First-principles data

With r2SCAN+rVV10, we obtain for NiN4H6O4 [C2/m] (at 2 GPa) a unit-cell parameter a of 6.182 Å, a b-axis lattice constant of 8.392 Å, a length of lattice vector c of 4.603 Å, a mass per unit volume of 2.578 g/cm^3, a nearest-neighbor distance averaged over all atoms of 1.170 Å and a minimum first-shell distance around Ni of 1.884 Å.
Calculations on Ni2RhTa [P4/mmm] with PET-OMat-S (machine-learned potential) yield a C44 of 130.2 GPa, a Hill-averaged Poisson ratio of 0.306, a v_L (polycrystal) of 5.319 km s⁻¹, a speed of sound (shear waves, polycrystal) of 2.809 km s⁻¹ and a Debye characteristic temperature from elastic data of 395.6 K.